Computed values

We ran one-shot HSE06 on r2SCAN+rVV10 orbitals and geometries on a free-standing (001) film of 6 cation layers cut from polar orthorhombic (Pca21) HfO2 (polar axis c, 1×2 cell, with 2 × (OH⁻ added on the positive face and H⁺ added on the negative face), doped with 2 Dy for Hf and 1 O vacancy per 52 Å² cell, dopants in the middle layers) (remark: not checked against measurements; the doped film is only metastable) and found that its solution energy (taking up bixbyite Dy2O3 and giving off monoclinic HfO2) is -0.180 eV per Dy.